formula	space group	system	functional	remark	result
Cu2Ga6As3PTe4	Fmm2	-	PET-MAD-S 1.6+D3(BJ) (machine-learned potential)	-	polycrystalline shear wave velocity 2.431 km/s; Debye temperature Θ_D from the average sound velocity 278.1 K
La3Mn2N5	Immm	(100) surface, 3.6 Å film	r2SCAN	not the ground state	electron affinity 1.48 eV
iridium monoboride	No. 63	Cu at the Ir position (Cu_Ir), substitution level 1/16	r2SCAN+rVV10	-	average DOS within approximately ±0.4 eV of the Fermi level 0.199 states/eV per atom
Ag2HgSiS3Te	Cm	(010) surface, 4.0 Å film	vdW-DF3-opt1	doubtful: it includes the strain energy of another functional's geometry	specific surface energy 0.44 J/m2
cubic BaOsO3	-	neutral Os vacancy (V_Os), calculated in a cell of 35 atoms	LDA	-	average DOS within approximately ±0.4 eV of the Fermi level 0.559 states/eV per atom; total magnetic moment per cell 0.000 Bohr magnetons; largest on-site spin moment 0.000 Bohr magnetons
HfNi2B2 (hafnium nickel boride)	No. 139	-	r2SCAN	-	average DOS within approximately ±0.4 eV of the Fermi level 0.511 states/eV per atom
intermetallic Pt2ZnGa2	No. 127	-	HSE06	doubtful: it includes the strain energy of another functional's geometry	ΔH_f -0.64 eV/atom
B2 IrAl	-	Mo at the Ir position (Mo_Ir), x_Mo = 25%	HSE06	-	average DOS within approximately ±0.4 eV of the Fermi level 0.518 states/eV per atom
intermetallic RuNi2Cu	No. 160	-	GAM	doubtful: it includes the strain energy of another functional's geometry	ΔH_f 0.17 eV/atom
Cs2NiH4 (cesium nickel hydride)	No. 139	-	MACE-MPA-0 (machine-learned potential)	-	single-crystal elastic constant C44 4.93 GPa; polycrystalline Poisson's ratio ν (Hill average) 0.357; aggregate compressional wave velocity V_P 2.780 km/s; polycrystalline shear wave velocity 1.311 km/s; Debye temperature Θ_D from the average sound velocity 152.3 K
Mn2Rh3Sb (manganese rhodium antimonide)	No. 164	Cu at the Mn position (Cu_Mn), substitution level 1/12	PBEsol	-	ΔE_sub -0.11 eV
intermetallic YRh3Sn2	No. 183	neutral antisite Rh on the Sn sublattice (Rh_Sn), 36-atom supercell, referenced to the pure elements	PET-MAD-S 1.6 (machine-learned potential)	-	formation enthalpy 1.92 eV
americium phosphide	No. 225	-	PBEsol+SOC	-	net magnetization 2.80 μB per atom
intermetallic Pd5AuAl6	No. 10	neutral Al vacancy (V_Al) (next to 6 Al, 2 Au and 6 Pd), calculated in a cell of 24 atoms	PBEsol	-	average DOS within approximately ±0.4 eV of the Fermi level 0.327 states/eV per atom
BaCa3Mg4P4H4	No. 107	-	PBEsol	-	mixing energy relative to BaMgPH and CaMgPH in the P4/nmm structure 11.16 meV per atom
Ge3Si	No. 148	As at the Si position (As_Si), substitution level 1/16	HSE06	-	average DOS within approximately ±0.4 eV of the Fermi level 0.150 states/eV per atom
intermetallic FeCo4Pd3Pt2	No. 47	-	PET-OMat-S (machine-learned potential)	-	ΔH_f -0.03 eV/atom
NaAgC2N2	R-3m	Hg substituting for Ag, 1 in 4	MN15-L	doubtful	total magnetic moment per cell 1 Bohr magnetons
intermetallic Hf5Mn4Ru	No. 123	-	HSE06	-	net magnetization 1.24 μB per atom
Ni3In	P63/mmc	Sn substituting for Ni, 1 in 18	r2SCAN+rVV10	-	average DOS within approximately ±0.4 eV of the Fermi level 0.915 states/eV per atom; largest on-site spin moment 0.000 Bohr magnetons
In3Ga5P5As3	No. 25	neutral P vacancy (V_P) (site 1 of 5), calculated in a cell of 32 atoms	r2SCAN	-	average nearest-neighbor outward relaxation at the defect site -0.212 angstrom; max. displacement of host atoms 0.427 angstrom
TaPt3S4Se4	No. 156	-	HSE12s	-	average DOS within approximately ±0.4 eV of the Fermi level 0.151 states/eV per atom
La2Ni3RhGe4 (lanthanum nickel rhodium germanide)	No. 21	Bi at the Ge position (Bi_Ge) (site 1 of 3), substitution level 1/12	r2SCAN	-	lattice parameter a 5.999 angstrom; unit-cell parameter b 6.015 angstrom; lattice parameter c 9.876 angstrom; average of the 4 shortest interatomic distances from the doping site 2.586 angstrom; relative change in volume per atom 2.411 %
Mg4Ir2GeSi	No. 187	-	r2SCAN	-	average DOS within approximately ±0.4 eV of the Fermi level 0.254 states/eV per atom